Computed values

Task: estimate the PBEsol ΔSCF on r²SCAN geometries result for a H_i center in zinc blende InP (charge -1, atom: P with 4 In at 2.53 to 2.56 Å, 3.0 Å from the defect) (remark: such values missed their lab check, which had only other elements; one k-point can split like atoms by about 0.3 eV).
Answer: core-level P 2p binding-energy shift (relative to the perfect crystal) -0.40 eV